Calculated properties

r2SCAN meta-GGA predicts that hexagonal zirconium nickel tin (No. 186) has a reflectance (450 nm) of 46 %, a reflectance (550 nm) of 50 %, a reflectance (633 nm) of 51 % and a reflectance (650 nm) of 52 %.